{"compound": "bare NiSi(010), in the setting Pnma, whose b is the shortest axis", "system": "I atom (bonded to 2 Ni of the surface) of reacted TiI4 (split into I2Ti (on Ni and Si), I (on Si) and I (on Ni)), coverage 0.89 per nm²", "method": "r2SCAN on r2SCAN+rVV10 geometries", "remark": "the thin slab distorts; the surface is metastable, as it has a lower form; other products may be lower", "ground-state QTAIM charge of I [e]": -0.29, "atoms-in-molecules (AIM) charge on I with the core vacancy present and its charge counted [e]": 0.06, "adsorbate's uptake of Bader electrons in response to core ionisation (overstates the charge transfer)": 0.74}